Relaxed structures from a DFT study of interstitial F at the As core of the Lomer edge dislocation in GaAs (F-43m)

They can include metastable forms and reference structures, such as a clean host or a free molecule. Learned potentials proposed many of the starting structures, and made any amorphous part.

The defect in the dipole's cell (As280FGa280, charge -1), relaxed in r2SCAN:
561
Lattice="19.9079 -20.1493 -2.0116 19.9108 20.1493 1.9971 0 0 16.0337" pbc="T T T"
Ga 19.953 -18.002 -0.011
As 22.046 -16.564 -0.012
As 18.078 -16.507 -0.01
Ga 24.434 -12.282 -0.013
Ga 20.441 -12.249 -0.011
Ga 16.543 -12.146 -0.01
Ga 12.628 -11.984 -0.009
As 26.51 -10.883 -0.014
As 18.529 -10.757 -0.01
As 22.453 -10.812 -0.013
As 10.613 -10.678 -0.008
As 14.635 -10.682 -0.009
Ga 8.631 -6.678 -0.007
Ga 12.595 -6.678 -0.009
Ga 16.495 -6.567 -0.01
Ga 20.367 -6.477 -0.012
Ga 24.384 -6.466 -0.014
Ga 28.463 -6.422 -0.015
Ga 32.583 -6.422 -0.016
As 10.613 -5.365 -0.008
As 6.726 -5.226 -0.007
As 14.501 -5.227 -0.009
As 18.351 -5.039 -0.011
As 22.315 -5.029 -0.012
As 26.359 -4.979 -0.014
As 30.523 -4.979 -0.015
As 34.686 -4.979 -0.016
F 30.524 -1.991 -0.02
Ga 9.396 -1.24 -0.008
Ga 11.83 -1.24 -0.008
Ga 5.554 -0.822 -0.005
Ga 15.672 -0.822 -0.01
Ga 1.544 -0.742 -0.004
Ga 19.683 -0.741 -0.011
Ga 23.72 -0.693 -0.012
Ga 37.326 -0.693 -0.017
Ga 27.808 -0.634 -0.013
Ga 33.239 -0.634 -0.015
Ga 30.523 -3.186 1.721
As 19.558 -19.403 1.993
Ga 18.293 -15.094 1.994
Ga 22.259 -15.141 1.992
As 20.33 -13.672 1.993
As 24.346 -13.736 1.992
As 16.474 -13.522 1.995
Ga 18.529 -9.363 1.994
Ga 22.456 -9.366 1.991
Ga 26.5 -9.397 1.997
Ga 30.523 -9.401 1.99
Ga 10.613 -9.335 1.996
Ga 14.624 -9.337 1.995
As 8.604 -8.02 1.997
As 12.621 -8.02 1.996
As 16.575 -7.936 1.995
As 20.468 -7.902 1.993
As 24.463 -7.93 1.991
As 28.503 -7.887 2.004
Ga 10.613 -4.032 1.996
Ga 6.844 -3.865 1.997
Ga 14.383 -3.865 1.996
Ga 18.154 -3.626 1.993
Ga 22.119 -3.596 1.991
Ga 26.199 -3.523 1.995
Ga 34.848 -3.523 1.993
As 8.79 -2.514 1.996
As 12.437 -2.515 1.997
As 5.122 -2.215 1.999
As 16.105 -2.214 1.994
As 20.038 -2.148 1.993
As 24.04 -2.117 1.99
As 37.005 -2.118 1.985
As 28.16 -2.011 2.003
As 32.886 -2.012 2.001
Ga 8.183 1.911 1.998
Ga 13.044 1.911 1.995
Ga 4.056 2.099 2
Ga 17.172 2.099 1.994
Ga 21.183 2.147 1.992
Ga 25.115 2.208 1.987
Ga 35.932 2.209 1.981
Ga 28.791 2.67 1.982
Ga 32.257 2.67 1.981
As 10.614 3.108 1.997
As 6.241 3.469 1.998
As 14.986 3.468 1.995
As 19.089 3.585 1.994
As 23.058 3.641 1.994
As 26.768 3.926 1.991
As 34.279 3.927 1.989
As 30.524 4.27 1.99
Ga 8.599 7.721 1.997
Ga 12.63 7.721 1.996
Ga 16.703 7.867 1.995
Ga 20.696 7.9 1.993
Ga 24.594 8.003 1.991
Ga 28.509 8.165 1.99
As 10.614 9.242 1.996
As 14.627 9.266 1.995
As 18.684 9.336 1.994
As 22.608 9.393 1.992
As 26.501 9.466 1.991
Ga 24.642 13.583 1.991
Ga 16.754 13.683 1.995
Ga 20.77 13.672 1.993
As 18.822 15.12 1.994
As 22.785 15.109 1.993
As 30.523 -4.779 3.888
Ga 19.951 -18.003 3.998
As 22.045 -16.565 3.997
As 18.075 -16.51 3.998
Ga 24.432 -12.284 3.998
Ga 20.441 -12.249 3.997
Ga 16.543 -12.145 3.999
Ga 12.628 -11.984 4
As 26.508 -10.887 3.999
As 18.529 -10.757 3.998
As 22.453 -10.812 3.996
As 10.613 -10.677 4.001
As 14.635 -10.682 3.999
Ga 8.631 -6.678 4.002
Ga 12.596 -6.677 4
Ga 16.496 -6.566 3.999
Ga 20.367 -6.476 3.997
Ga 24.382 -6.469 3.996
Ga 28.511 -6.34 3.986
Ga 32.536 -6.341 3.985
As 10.613 -5.365 4.001
As 6.725 -5.226 4.002
As 14.501 -5.226 4
As 18.352 -5.039 3.997
As 22.316 -5.029 3.995
As 26.357 -4.98 3.994
As 34.689 -4.981 3.992
Ga 9.396 -1.24 4.001
Ga 11.83 -1.24 4.001
Ga 5.553 -0.823 4.003
Ga 15.673 -0.822 3.998
Ga 1.542 -0.742 4.004
Ga 19.685 -0.742 3.998
Ga 23.72 -0.7 3.995
Ga 37.326 -0.7 3.99
Ga 27.791 -0.623 4.002
Ga 33.256 -0.623 4
As 7.749 0.529 4.002
As 13.476 0.529 3.999
As 3.679 0.695 4.004
As 17.547 0.695 3.997
As 21.577 0.746 3.996
As 25.606 0.826 3.998
As 35.441 0.826 3.992
As 29.278 1.332 3.99
As 31.77 1.333 3.989
Ga 10.614 4.636 4.001
Ga 6.403 4.912 4.003
Ga 14.825 4.911 4
Ga 18.877 5.009 3.998
Ga 22.844 5.054 3.998
Ga 26.678 5.299 3.994
Ga 34.37 5.299 3.991
Ga 30.524 5.569 3.993
As 8.58 6.215 4.002
As 12.648 6.215 4.001
As 16.789 6.412 3.999
As 20.807 6.477 3.998
As 24.663 6.627 3.996
As 28.515 6.832 3.995
As 32.533 6.832 3.993
Ga 14.637 10.752 4.006
Ga 18.682 10.783 3.999
Ga 22.609 10.787 3.996
Ga 26.513 10.812 3.995
As 16.674 12.218 3.999
As 20.669 12.247 3.998
As 24.562 12.214 3.995
As 12.634 12.263 4.015
Ga 22.984 16.523 3.997
Ga 19.019 16.553 3.997
As 21.099 18.001 3.997
As 19.554 -19.404 6.001
Ga 18.293 -15.095 6.001
Ga 22.258 -15.141 6.002
As 20.329 -13.672 6.001
As 24.346 -13.737 6.002
As 16.473 -13.523 6.003
Ga 18.529 -9.362 6.002
Ga 22.456 -9.366 6
Ga 26.508 -9.384 5.996
Ga 30.523 -9.391 5.998
Ga 10.613 -9.335 6.005
Ga 14.624 -9.336 6.003
As 8.604 -8.02 6.006
As 12.622 -8.019 6.004
As 16.576 -7.936 6.003
As 20.469 -7.901 6.001
As 24.463 -7.929 6
As 28.514 -7.862 5.988
Ga 10.613 -4.032 6.005
Ga 6.843 -3.865 6.006
Ga 14.385 -3.865 6.004
Ga 18.158 -3.626 6.001
Ga 22.129 -3.597 5.999
Ga 26.222 -3.522 5.995
Ga 34.825 -3.522 5.993
Ga 30.523 -3.399 5.959
As 8.789 -2.514 6.005
As 12.437 -2.515 6.005
As 5.119 -2.215 6.007
As 16.107 -2.215 6.002
As 20.045 -2.149 6.001
As 24.054 -2.118 6
As 36.991 -2.118 5.995
As 28.22 -2.027 5.998
As 32.827 -2.027 5.996
Ga 8.182 1.91 6.007
Ga 13.044 1.91 6.004
Ga 4.054 2.099 6.009
Ga 17.173 2.099 6.002
Ga 21.185 2.146 6.001
Ga 25.12 2.206 6.003
Ga 35.927 2.206 5.997
Ga 28.792 2.671 5.994
Ga 32.256 2.671 5.992
As 10.613 3.108 6.005
As 6.24 3.468 6.007
As 14.987 3.467 6.004
As 19.091 3.584 6.002
As 23.06 3.639 6.002
As 26.769 3.927 5.999
As 34.279 3.927 5.996
As 30.524 4.27 5.998
Ga 8.601 7.721 6.007
Ga 12.629 7.72 6.006
Ga 16.705 7.864 6.005
Ga 20.697 7.9 6.002
Ga 24.594 8.003 6
Ga 28.509 8.165 5.999
As 10.614 9.244 6.008
As 14.629 9.262 6.008
As 18.684 9.336 6.003
As 22.608 9.393 6.001
As 26.501 9.467 6
Ga 24.642 13.583 6
Ga 16.756 13.679 6.004
Ga 20.77 13.672 6.002
As 18.821 15.12 6.001
As 22.785 15.11 6.001
Ga 19.95 -18.004 8.006
As 22.044 -16.566 8.005
As 18.075 -16.51 8.004
Ga 24.436 -12.279 8.004
Ga 20.441 -12.249 8.005
Ga 16.543 -12.145 8.007
Ga 12.628 -11.984 8.009
As 26.514 -10.877 8.003
As 18.53 -10.757 8.007
As 22.453 -10.812 8.004
As 10.613 -10.677 8.009
As 14.635 -10.682 8.007
Ga 8.63 -6.678 8.01
Ga 12.596 -6.677 8.008
Ga 16.496 -6.566 8.007
Ga 20.368 -6.477 8.005
Ga 24.382 -6.467 8.003
Ga 28.475 -6.378 8.003
Ga 32.571 -6.378 8.002
As 10.613 -5.365 8.009
As 6.725 -5.226 8.01
As 14.501 -5.227 8.008
As 18.353 -5.039 8.006
As 22.317 -5.028 8.005
As 26.357 -4.975 8.003
As 34.689 -4.975 8.001
As 30.523 -4.85 8.002
Ga 9.396 -1.24 8.009
Ga 11.83 -1.24 8.009
Ga 5.551 -0.823 8.011
Ga 15.674 -0.823 8.007
Ga 1.539 -0.743 8.012
Ga 19.688 -0.743 8.006
Ga 23.726 -0.7 8.004
Ga 37.321 -0.7 7.999
Ga 27.818 -0.633 8.003
Ga 33.229 -0.634 8.001
As 7.748 0.528 8.011
As 13.477 0.528 8.007
As 3.677 0.694 8.012
As 17.549 0.694 8.006
As 21.581 0.745 8.005
As 25.618 0.818 8.005
As 35.429 0.818 7.999
As 29.279 1.337 8.003
As 31.768 1.337 8.001
Ga 10.614 4.635 8.01
Ga 6.403 4.911 8.011
Ga 14.825 4.911 8.008
Ga 18.878 5.008 8.007
Ga 22.844 5.054 8.005
Ga 26.679 5.299 8.003
Ga 34.369 5.299 8
Ga 30.524 5.569 8.002
As 8.58 6.215 8.011
As 12.648 6.214 8.01
As 16.79 6.411 8.009
As 20.808 6.477 8.006
As 24.664 6.626 8.004
As 28.515 6.832 8.003
As 32.533 6.832 8.001
Ga 14.63 10.764 8.006
Ga 18.682 10.782 8.007
Ga 22.608 10.787 8.005
Ga 26.513 10.812 8.004
As 16.674 12.219 8.008
As 20.668 12.248 8.006
As 24.562 12.214 8.004
As 12.623 12.287 7.999
Ga 22.98 16.523 8.005
Ga 19.009 16.552 8.006
As 21.093 18 8.005
As 19.558 -19.403 10.01
Ga 18.293 -15.095 10.009
Ga 22.259 -15.141 10.008
As 20.329 -13.672 10.009
As 24.346 -13.737 10.006
As 16.473 -13.522 10.011
Ga 18.529 -9.362 10.011
Ga 22.456 -9.366 10.008
Ga 26.508 -9.385 10.009
Ga 30.523 -9.391 10.006
Ga 10.613 -9.335 10.014
Ga 14.624 -9.336 10.012
As 8.604 -8.02 10.014
As 12.621 -8.02 10.012
As 16.576 -7.936 10.011
As 20.469 -7.901 10.009
As 24.463 -7.93 10.007
As 28.514 -7.863 10.016
Ga 10.613 -4.032 10.013
Ga 6.843 -3.865 10.014
Ga 14.385 -3.865 10.012
Ga 18.158 -3.626 10.01
Ga 22.129 -3.597 10.01
Ga 26.221 -3.521 10.011
Ga 34.825 -3.522 10.009
Ga 30.524 -3.402 10.047
As 8.79 -2.514 10.013
As 12.437 -2.515 10.014
As 5.119 -2.216 10.016
As 16.107 -2.215 10.011
As 20.045 -2.149 10.01
As 24.054 -2.118 10.009
As 36.991 -2.118 10.004
As 28.219 -2.027 10.009
As 32.827 -2.027 10.007
Ga 8.182 1.91 10.015
Ga 13.045 1.909 10.011
Ga 4.054 2.098 10.016
Ga 17.174 2.098 10.01
Ga 21.186 2.145 10.009
Ga 25.12 2.206 10.006
Ga 35.927 2.206 10
Ga 28.792 2.671 10.012
Ga 32.256 2.671 10.01
As 10.614 3.107 10.013
As 6.24 3.467 10.015
As 14.987 3.467 10.012
As 19.092 3.583 10.01
As 23.061 3.639 10.008
As 26.769 3.927 10.007
As 34.278 3.927 10.005
As 30.524 4.271 10.007
Ga 8.601 7.724 10.014
Ga 12.628 7.724 10.013
Ga 16.701 7.87 10.011
Ga 20.697 7.9 10.01
Ga 24.594 8.003 10.008
Ga 28.509 8.165 10.007
As 10.614 9.249 10.013
As 14.623 9.272 10.012
As 18.684 9.336 10.011
As 22.607 9.393 10.009
As 26.501 9.467 10.008
Ga 24.642 13.583 10.008
Ga 16.757 13.682 10.012
Ga 20.769 13.672 10.01
As 18.821 15.121 10.011
As 22.784 15.11 10.009
Ga 19.953 -18.002 12.014
As 22.046 -16.564 12.013
As 18.078 -16.508 12.013
Ga 24.432 -12.284 12.01
Ga 20.441 -12.249 12.013
Ga 16.543 -12.146 12.016
Ga 12.628 -11.984 12.017
As 26.508 -10.887 12.007
As 18.529 -10.757 12.015
As 22.453 -10.812 12.012
As 10.613 -10.678 12.018
As 14.635 -10.682 12.016
Ga 8.631 -6.678 12.018
Ga 12.596 -6.677 12.016
Ga 16.496 -6.566 12.015
Ga 20.367 -6.477 12.013
Ga 24.382 -6.469 12.011
Ga 28.512 -6.34 12.017
Ga 32.534 -6.34 12.016
As 10.613 -5.365 12.018
As 6.726 -5.226 12.018
As 14.501 -5.227 12.016
As 18.352 -5.039 12.014
As 22.316 -5.029 12.014
As 26.357 -4.981 12.011
As 34.689 -4.981 12.009
Ga 9.396 -1.24 12.017
Ga 11.831 -1.24 12.018
Ga 5.553 -0.823 12.02
Ga 15.673 -0.822 12.015
Ga 1.542 -0.743 12.021
Ga 19.685 -0.743 12.014
Ga 23.72 -0.7 12.013
Ga 37.326 -0.7 12.008
Ga 27.789 -0.623 12.004
Ga 33.258 -0.622 12.002
As 7.75 0.528 12.019
As 13.476 0.529 12.016
As 3.679 0.695 12.021
As 17.548 0.695 12.014
As 21.578 0.746 12.014
As 25.606 0.826 12.011
As 35.442 0.826 12.006
As 29.278 1.331 12.015
As 31.77 1.332 12.013
Ga 10.614 4.635 12.016
Ga 6.403 4.911 12.018
Ga 14.825 4.911 12.015
Ga 18.878 5.008 12.013
Ga 22.844 5.054 12.013
Ga 26.678 5.299 12.012
Ga 34.37 5.299 12.01
Ga 30.524 5.57 12.012
As 8.58 6.215 12.017
As 12.648 6.215 12.015
As 16.79 6.412 12.013
As 20.807 6.477 12.014
As 24.663 6.627 12.012
As 28.514 6.832 12.011
As 32.533 6.832 12.009
Ga 14.63 10.764 12.019
Ga 18.682 10.782 12.015
Ga 22.608 10.787 12.013
Ga 26.513 10.812 12.012
As 16.674 12.219 12.015
As 20.668 12.247 12.014
As 24.562 12.214 12.012
As 12.624 12.286 12.027
Ga 22.98 16.523 12.014
Ga 19.009 16.552 12.016
As 21.093 18 12.014
As 30.523 -4.778 12.119
As 19.561 -19.402 14.018
Ga 18.294 -15.094 14.018
Ga 22.26 -15.14 14.017
As 20.33 -13.672 14.018
As 24.347 -13.736 14.016
As 16.474 -13.523 14.02
Ga 18.529 -9.363 14.019
Ga 22.456 -9.366 14.017
Ga 26.501 -9.397 14.009
Ga 30.523 -9.401 14.014
Ga 10.613 -9.336 14.022
Ga 14.624 -9.337 14.02
As 8.604 -8.02 14.023
As 12.621 -8.02 14.021
As 16.575 -7.936 14.02
As 20.468 -7.902 14.018
As 24.463 -7.93 14.016
As 28.503 -7.886 14
Ga 10.613 -4.032 14.022
Ga 6.844 -3.865 14.022
Ga 14.383 -3.865 14.021
Ga 18.154 -3.626 14.018
Ga 22.119 -3.596 14.018
Ga 26.198 -3.522 14.009
Ga 34.848 -3.523 14.007
As 8.79 -2.514 14.022
As 12.437 -2.515 14.022
As 5.122 -2.215 14.024
As 16.105 -2.214 14.019
As 20.038 -2.148 14.019
As 24.04 -2.118 14.019
As 37.006 -2.118 14.014
As 28.157 -2.009 14.003
As 32.889 -2.01 14.001
Ga 8.183 1.91 14.023
Ga 13.044 1.911 14.02
Ga 4.056 2.099 14.025
Ga 17.172 2.099 14.018
Ga 21.183 2.147 14.018
Ga 25.116 2.208 14.023
Ga 35.931 2.208 14.018
Ga 28.791 2.67 14.022
Ga 32.257 2.67 14.02
As 10.614 3.108 14.021
As 6.241 3.468 14.023
As 14.986 3.468 14.02
As 19.089 3.585 14.018
As 23.058 3.641 14.017
As 26.768 3.926 14.015
As 34.28 3.926 14.013
As 30.524 4.27 14.015
Ga 8.601 7.721 14.021
Ga 12.628 7.72 14.019
Ga 16.705 7.865 14.017
Ga 20.697 7.9 14.018
Ga 24.594 8.003 14.017
Ga 28.509 8.165 14.016
As 10.614 9.244 14.019
As 14.629 9.262 14.016
As 18.684 9.336 14.019
As 22.608 9.393 14.017
As 26.501 9.466 14.016
Ga 24.642 13.583 14.016
Ga 16.756 13.68 14.019
Ga 20.77 13.672 14.018
As 18.821 15.12 14.02
As 22.785 15.109 14.018
Ga 30.523 -3.173 14.293
As 7.75 0.529 16.027
As 13.476 0.53 16.024
As 3.68 0.696 16.029
As 17.546 0.696 16.023
As 21.574 0.747 16.022
As 25.609 0.827 16.023
As 35.438 0.827 16.017
As 29.279 1.328 16.019
As 31.769 1.329 16.018
Ga 10.614 4.636 16.026
Ga 6.403 4.912 16.027
Ga 14.825 4.911 16.024
Ga 18.877 5.009 16.023
Ga 22.843 5.054 16.022
Ga 26.678 5.298 16.02
Ga 34.37 5.298 16.017
Ga 30.524 5.569 16.02
As 8.58 6.215 16.026
As 12.648 6.215 16.025
As 16.789 6.412 16.024
As 20.807 6.477 16.022
As 24.663 6.626 16.021
As 28.514 6.831 16.02
As 32.533 6.831 16.018
Ga 14.637 10.752 16.018
Ga 18.682 10.783 16.024
Ga 22.609 10.787 16.021
Ga 26.513 10.812 16.02
As 16.674 12.218 16.024
As 20.669 12.247 16.022
As 24.562 12.214 16.02
As 12.634 12.263 16.01
Ga 22.984 16.523 16.022
Ga 19.019 16.553 16.024
As 21.099 18.001 16.022
